ZnAlAsS (space group R3m), +1% biaxial strain in the (10-10) plane / HSE06 / calculated direct gap E_g,dir: 2.142 eV
RbSr2O6At (space group R-3) / HISS+SOC / calculated direct gap E_g,dir: 4.497 eV / harmonic mean of the directional hole effective masses: 2.574 m_e
Mg3Zn2O5 (space group Immm) / HSE06 / calculated direct gap E_g,dir: 4.841 eV
ScAlO3 (space group P2_1/m), +3% biaxial strain in the (100) plane, other dimensions held / PBEsol / calculated direct gap E_g,dir: 4.885 eV
Sc2OS2 (space group Cmc21) / HISS / calculated direct gap E_g,dir: 3.472 eV
CsK2I3 (space group P-3m1), on the lattice of RbK2I3 / PBEsol / calculated direct gap E_g,dir: 3.898 eV
Ca2AlNbO6 (space group I4/m), on the lattice of Sr2AlNbO6 / r2SCAN / calculated direct gap E_g,dir: 3.655 eV
wurtzite ZnS, +1% biaxial strain in the (10-10) plane / DD-RSH-CAM / calculated direct gap E_g,dir: 3.871 eV [observed: unstrained ZnS (2H, P63mc): band gap = 3.91 eV (2 K, gap at Gamma)]
4H-SnS2 (space group P6_3mc), +5.4% shear strain between [0001] and [1-100] / HSE06+D3 / calculated direct gap E_g,dir: 2.518 eV / strain-induced change in total energy: 1.104 meV/atom / tangential stress: 0.246 GPa [observed: unstrained SnS2 (CdI2 type (C6), P-3m1): smallest direct gap = 2.88 eV (direct transition, optical absorption)]
NaAg3SiSe4 (space group P-43m) / evGW0@r2SCAN / calculated direct gap E_g,dir: 1.935 eV
Mg2CdHgZn2Te6 (space group P2), -2.4% biaxial strain in the (001) plane / TPSSh / calculated direct gap E_g,dir: 1.116 eV
ordered Ba0.25Ca0.75Se (space group P4/mmm), at 4 GPa / HSE06 / calculated direct gap E_g,dir: 2.671 eV
Mg5S3SeTe (space group Imm2) / HSE06 / calculated direct gap E_g,dir: 2.817 eV / polycrystalline shear modulus in the Voigt-Reuss-Hill approximation: 18.08 GPa / VRH-averaged elastic modulus E: 48.58 GPa / Poisson's ratio (Voigt–Reuss–Hill average): 0.343 / aggregate compressional wave velocity V_P: 5.224 km s⁻¹ / polycrystalline shear wave velocity: 2.551 km s⁻¹
NaCl-type CdS, +1% biaxial strain in the (001) plane / HSE06 / calculated direct gap E_g,dir: 2.466 eV [observed: unstrained CdS (wurtzite, P63mc): band gap = 2.5 eV]
BaBiPO6 (space group P312) / TASK / calculated direct gap E_g,dir: 2.398 eV
Sc4Se3STe2 (space group C2) / HISS / calculated direct gap E_g,dir: 2.303 eV / harmonic mean of the directional hole effective masses: 0.274 m_e